{"compound": "reaction Hf(HN(CH3)2)(N(CH3)2)3(NH)* → Hf(N(CH3)2)3(NH)* + HN(CH3)2* on Hf/N-terminated HfN(100)", "method": "optB88-vdW//rev-vdW-DF2", "remark": "the same calculation in rev-vdW-DF2 missed its lab check; no saddle was found on the path", "energy of the proposed path's top above the adsorbed reactant [eV]": 0.60}
{"compound": "the reaction H2* → 2 H* on Ru(0001) precovered with 3.1 Me-amd per nm²", "system": "1.59 nm² cell, Me-amd: N,N'-dimethylacetamidinate", "method": "RPBE//rev-vdW-DF2", "remark": "an adsorbed state may be short-lived; no saddle was found on the path; the top lies below the separated reactants or products", "energy of the proposed path's top above the adsorbed reactant [eV]": -0.01}